[r2SCAN] AlInSb2 [P6_3mc]: ΔHf = -0.02 eV/atom
[SevenNet-0 (machine-learned potential)] COTi2 [P4/mmm]: ΔHf = -1.71 eV/atom
[r2SCAN] LaYMnRh2 [Pmmm], 1 + 1 superlattice: ΔHf = -0.67 eV/atom
[PBEsol] Co3Ga4Mn [P4/mmm]: ΔHf = -0.29 eV/atom
[AM05] AuCu2S2 [I4/mmm] (remark: doubtful: it includes the strain energy of another functional's geometry): ΔHf = 0.00 eV/atom
[HSE06] ZrCuSiP [P4/nmm] (remark: doubtful: it includes the strain energy of another functional's geometry): ΔHf = -0.82 eV/atom
[LDA] Nb2NiRu [Pmma], 4 + 4 superlattice (remark: doubtful: it includes the strain energy of another functional's geometry): ΔHf = -0.14 eV/atom
[PBEsol] GeIr2Sn [Pbcm], 2 + 2 superlattice: ΔHf = -0.29 eV/atom